{"formula": "GeO₉Sr₃Ti₂", "sg": "P-3m1, #164", "xc": "DFT-PBEsol", "softest optical mode frequency at q = 0 (negative if unstable) [cm^-1]": 111.2, "orientationally averaged electronic relative permittivity ε_r,∞": 5.537, "average lattice thermal conductivity at room temperature [W/m·K]": 6.273, "lattice thermal conductivity perpendicular to the c axis at room temperature [W/m·K]": 6.373, "κ_ph ∥ c at room temperature [W/m·K]": 6.072, "average κ_L at room temperature (isotopically pure) [W/m·K]": 6.293}
{"formula": "Au2Pd2SnSb", "sg": "I4mm", "xc": "DFT-PBEsol", "formation energy from the elements [eV/atom]": -0.3}
{"formula": "Cd4BeS4Se", "sg": "R3m", "xc": "DFT-PBEsol", "bulk modulus B_0 [GPa]": 62}
{"formula": "CHfNNb", "sg": "P-6m2, #187", "xc": "PET-MAD-S 1.6 (machine-learned potential)", "softest optical mode frequency at q = 0 (negative if unstable) [cm^-1]": 90.68}
{"formula": "Cs2NaTa3O9", "sg": "P-3m1", "xc": "DFT-PBEsol", "c33 [GPa]": 327.5, "c44 [GPa]": 133.3, "ν (Hill average)": 0.244, "polycrystalline longitudinal sound velocity [km s⁻¹]": 6.624, "transverse sound velocity v_t of the polycrystalline aggregate [km s⁻¹]": 3.856, "Debye temperature derived from elastic moduli [K]": 538.3}
{"formula": "Co₄Ir", "sg": "R-3m, #166", "xc": "PET-OMat-S (machine-learned potential)", "softest optical mode frequency at q = 0 (negative if unstable) [cm^-1]": 74.66}
{"formula": "Mg2CdZnS4", "sg": "P-42m", "xc": "DFT (r2SCAN)", "atomic volume [Å3/atom]": 22}
{"formula": "BaAg2Sn3", "sg": "P6/mmm", "xc": "HSEsol", "c33 [GPa]": 115.1, "c44 [GPa]": 13.04, "ν (Hill average)": 0.329, "polycrystalline longitudinal sound velocity [km s⁻¹]": 3.384, "transverse sound velocity v_t of the polycrystalline aggregate [km s⁻¹]": 1.707, "Debye temperature derived from elastic moduli [K]": 192.4}
{"formula": "MnRhSnTi", "sg": "F-43m, #216", "xc": "hybrid DFT (HSE06)", "theoretical band gap E_g [eV]": 0.8}
{"formula": "Mg₂N₄SiSn", "sg": "I-42m, #121", "case": "-4.5% [100] uniaxial strain, lateral dimensions fixed", "xc": "PET-OMat-S+D3(BJ) (machine-learned potential)", "energy difference ΔE with respect to the unstrained lattice [meV per atom]": 15.82, "uniaxial stress σ (positive in tension) [GPa]": -9.381}
{"formula": "NiSiTi", "sg": "C2/m, #12", "xc": "DFT-PBEsol", "softest optical mode frequency at q = 0 (negative if unstable) [cm^-1]": 131.3, "λ": 0.449, "electron mean free path at room temperature [nm]": 3.101}
{"formula": "CuIn₄", "sg": "Pm-3m, #221", "xc": "DFT (r2SCAN)", "remark": "doubtful", "average DOS within approximately ±0.2 eV of the Fermi level [states/eV per atom]": 0.369}
{"formula": "In3Al2AsSb4", "sg": "R3m", "xc": "r2SCAN+SOC", "atomic volume [Å3/atom]": 31}
{"formula": "CoSc₂", "sg": "I4/mcm, #140", "xc": "HSE12s", "average DOS within approximately ±0.4 eV of the Fermi level [states/eV per atom]": 0.846}
{"formula": "NTi₃", "sg": "P6₃22, #182", "xc": "DFT-PBEsol", "c44 [GPa]": 75.97, "ν (Hill average)": 0.305, "polycrystalline longitudinal sound velocity [km s⁻¹]": 7.466, "transverse sound velocity v_t of the polycrystalline aggregate [km s⁻¹]": 3.957, "Debye temperature derived from elastic moduli [K]": 553.5}
{"formula": "FeTe₄Zn₃", "sg": "P-42m, #111", "xc": "PET-OMat-S (machine-learned potential)", "Debye temperature derived from elastic moduli [K]": 216.8}
{"formula": "IrLiTe₂", "sg": "P-3m1, #164", "case": "shear strain of +4.5% between the [11-20] and [1-100] directions", "xc": "DFT-PBEsol", "energy difference ΔE with respect to the unstrained lattice [meV per atom]": 7.102, "stress in shear [GPa]": 2.351}
{"formula": "Cd₅S₄Se₂Sn", "sg": "P-3m1, #164", "xc": "r2SCAN+SOC", "formation energy from the elements [eV/atom]": -0.7}
{"formula": "Ag8SF6", "sg": "R-3", "xc": "hybrid DFT (HSE06)", "theoretical band gap E_g [eV]": 1.2}
{"formula": "Pd8TeS", "sg": "P-4", "case": "-2.4% biaxial strain in the (001) plane", "xc": "DFT (r2SCAN)", "softest optical mode frequency at q = 0 (negative if unstable) [cm^-1]": 60.29}
{"formula": "Al₃As₄Ga", "sg": "Pmm2, #25", "xc": "PET-MAD-S 1.6 (machine-learned potential)", "formation energy from the elements [eV/atom]": -0.6}
{"formula": "Cs2TaNbO6", "sg": "Amm2", "xc": "MACE-MPA-0+D3(BJ) (machine-learned potential)", "remark": "without LO-TO splitting", "top zone-centre optical mode [cm^-1]": 804}
{"formula": "PdPtSe₄", "sg": "P2₁/c, #14", "xc": "PBEsol+DMFT", "theoretical band gap E_g [eV]": 0.4}
{"formula": "Al₂GaN₄Sc", "sg": "Cm, #8", "xc": "PET-OMAD-S (machine-learned potential)", "atomic volume [Å3/atom]": 12}
{"formula": "Co2NiAl", "sg": "P4/mmm", "xc": "DFT (LDA)", "softest optical mode frequency at q = 0 (negative if unstable) [cm^-1]": 190.8}
{"formula": "F₆GeLiTl", "sg": "P312, #149", "xc": "PET-MAD-S 1.6 (machine-learned potential)", "formation energy from the elements [eV/atom]": -2.7}
{"formula": "magnesium metastannate", "sg": "Cmcm, #63", "xc": "MACE-MPA-0+D3(BJ) (machine-learned potential)", "formation energy from the elements [eV/atom]": -2.2}
{"formula": "GeO₄Si", "sg": "Pnc2, #30", "xc": "DFT-PBEsol", "theoretical E_g (direct) [eV]": 3.307}
{"formula": "HgMg₂Se₈Zn₅", "sg": "P3m1, #156", "case": "-1.5% [11-20] uniaxial strain", "xc": "hybrid DFT (HSE06)", "softest optical mode frequency at q = 0 (negative if unstable) [cm^-1]": 18.24}
{"formula": "C₆GeSi₃", "sg": "Cm, #8", "xc": "DFT (LDA)", "atomic volume [Å3/atom]": 10}
{"formula": "Al₂As₂GaSb", "sg": "I-4m2, #119", "xc": "hybrid DFT (HSE06)", "theoretical band gap E_g [eV]": 1.7}
{"formula": "AsPt₂Te", "sg": "P-6m2, #187", "xc": "DFT (r2SCAN)", "atomic volume [Å3/atom]": 20}